With TPSS, we obtain for Tl3VSe3S in R3m (remark: doubtful) an electron effective mass m* of 1.35 m_e.
With DFT-PBE, we obtain for monoclinic Cd<sub>3</sub>Mg<sub>3</sub>Zn<sub>2</sub>S<sub>5</sub>Se<sub>3</sub> in Cm an electron effective mass m* of 0.17 m_e.
With PBE+D3(BJ), we obtain for monoclinic Mo<sub>3</sub>S<sub>4</sub>Te<sub>2</sub> in Cm (remark: doubtful) an electron effective mass m* of 0.58 m_e.
With DFT-PBEsol, we obtain for tetragonal Cs<sub>2</sub>SnBrCl<sub>5</sub> in I4mm an electron effective mass m* of 0.50 m_e.
Calculations on monoclinic CaY<sub>2</sub>Te<sub>2</sub>Se<sub>2</sub> in P2/m with vdW-DF-cx (remark: doubtful) yield an electron effective mass m* of 0.33 m_e.
Calculations on orthorhombic GeCSi<sub>4</sub> in C222<sub>1</sub> with DFT (r2SCAN) yield an electron effective mass m* of 0.29 m_e.
With DFT-PBEsol, we obtain for monoclinic SnSi<sub>2</sub>Ge<sub>3</sub>N<sub>8</sub> in Pm an electron effective mass m* of 0.31 m_e.
With DFT-PBE, we obtain for cubic Li<sub>8</sub>Se<sub>3</sub>S in Pm-3m an electron effective mass m* of 0.38 m_e.
Calculations on monoclinic HfZrBr<sub>8</sub> in P2 with DFT (LDA) yield an electron effective mass m* of 2.79 m_e.
Calculations on orthorhombic MgSn<sub>3</sub>O<sub>4</sub> in Pmm2 with PBE+D3(BJ) yield an electron effective mass m* of 0.41 m_e.
Calculations on ZrGeSi4N8 in Pm with DFT-PBEsol yield an electron effective mass m* of 0.72 m_e.
With DFT (r2SCAN), we obtain for monoclinic In<sub>2</sub>Al<sub>8</sub>P<sub>5</sub>As<sub>5</sub> in Cm (remark: doubtful) an electron effective mass m* of 0.34 m_e.
Calculations on a 2D form of 2H-molybdenum ditelluride in P6<sub>3</sub>/mmc (3 ML) with DFT (r2SCAN) (remark: doubtful) yield an electron effective mass m* of 0.54 m_e.
Calculations on Hf3Zr3N8 in R-3m with DFT-PBEsol yield an electron effective mass m* of 0.25 m_e.
Calculations on a 2D form of orthorhombic SnO (stannous oxide) in Pmn2<sub>1</sub> (1L) with SCAN (remark: doubtful) yield an electron effective mass m* of 0.53 m_e.
With PBEsol+U, we obtain for monoclinic WMoO<sub>4</sub> in Cm (remark: doubtful) an electron effective mass m* of 0.61 m_e.
Calculations on orthorhombic Al<sub>2</sub>Ga<sub>2</sub>MgZnO<sub>8</sub> in Imm2 with r²SCAN+rVV10 yield an electron effective mass m* of 0.33 m_e.
Calculations on a 2D form of rhombohedral B<sub>2</sub>CSe in R3m (3 ML) with LAK yield an electron effective mass m* of 0.74 m_e.
Calculations on Ti2SiGeO8 in Immm with r²SCAN+D3(BJ)-ATM yield an electron effective mass m* of 0.75 m_e.
Calculations on a 2D form of orthorhombic WMoTe<sub>4</sub> in Pmma (2 ML) with LDA (VWN) (remark: doubtful) yield an electron effective mass m* of 1.32 m_e.
Calculations on a 2D form of monoclinic As<sub>2</sub>Se<sub>3</sub> (arsenic selenide) in C2/m (2 ML) with PBE+D3(BJ) yield an electron effective mass m* of 0.13 m_e.
Calculations on monoclinic ZrSn<sub>3</sub>S<sub>8</sub> in P2/m with r²SCAN+D3(BJ) yield an electron effective mass m* of 0.53 m_e.
Calculations on monoclinic BaNCSI in P2<sub>1</sub>/m with DFT-PBEsol yield an electron effective mass m* of 1.12 m_e.
Calculations on a 2D form of monoclinic Zr<sub>2</sub>SSe<sub>3</sub> in Cm (2 ML) with rev-vdW-DF2 yield an electron effective mass m* of 0.40 m_e.